Q: What does r2SCAN+rVV10 give for a free-standing SnO2(110) thin film (rutile, P42/mnm, 6 cation layers) (2×1 cell, bare, 2 Ga on Sn sites and 1 O vacancy per 43 Å² cell, dopants in the outermost cation layer) (remark: not checked against measurements)?
A: The solution energy (taking up β-Ga2O3 and giving off rutile SnO2) is 0.325 eV per Ga and the change in E_vac(dopant side) − E_vac(far side) due to doping is 0.08 eV.

Q: What does LDA on r2SCAN+rVV10 geometries give for a free-standing (10-10) film of 6 cation layers cut from wurtzite (P63mc) AlN (3×2 cell, bare, doped with 1 Ga for Al per 92 Å² cell, dopants in the outermost cation layer) (remark: not checked against measurements)?
A: The solution energy (taking up wurtzite GaN and giving off wurtzite AlN) is -0.304 eV per Ga and the change in E_vac(dopant side) − E_vac(far side) due to doping is 0.04 eV.